compound & space group & case & functional & remark & result \\
\hline
Bi₂FeO₆Sc & No. 146 & (0001) plane strained biaxially by +3% & GGA-PBEsol & - & strain normal to the (0001) plane -2.228 % \\
EuTiO3 & Pm-3m & on the lattice of LaTiO3 & GGA-PBEsol & doubtful & density of states within about 0.2 eV of the Fermi level 0.770 states/eV per atom; spin polarisation near the Fermi level 74.01 % \\
Ag₄BrCl₄Cs₂I & No. 6 & under uniaxial strain of -2.4% in the [001] direction & GGA-PBEsol & - & energy relative to the unstrained cell 0.278 meV/atom; uniaxial stress, positive in tension -0.121 GPa \\
F₂Sr & No. 136 & - & HSE06@PBE & - & calculated smallest direct gap 8.383 eV \\